Calculated properties

Within DFT-r2SCAN, the (11-20) surface of rhombohedral potassium hexafluoroarsenate (KAsF<sub>6</sub>) in R-3m, rhombohedral (15.0 Å thick layer) is found to have an electron affinity of 3.57 eV.